{"compound": "OH adsorbed on the Al/Ru termination of RuAl(110)", "method": "rev-vdW-DF2", "shortest interfacial O–Al bond, adsorbate O to surface Al [Å]": 1.97, "intramolecular O–H bond length of the adsorbed species [Å]": 0.98}
{"compound": "dmap adsorbed on Al/Ni-terminated NiAl(110) precovered with 2.4 dmap per nm²", "system": "1.64 nm² cell, dmap: 1-dimethylamino-2-propoxide", "method": "rev-vdW-DF2", "remark": "the layer rearranges into a higher form than its reference, and a lower one may exist; the layer has a lower arrangement that the search missed", "shortest interfacial O–Al bond, adsorbate O to surface Al [Å]": 1.80, "longest C-C bond length in the adsorbate [Å]": 1.56, "intramolecular C–O bond length of the adsorbed species [Å]": 1.42, "longest intra-adsorbate C-N bond length [Å]": 1.47}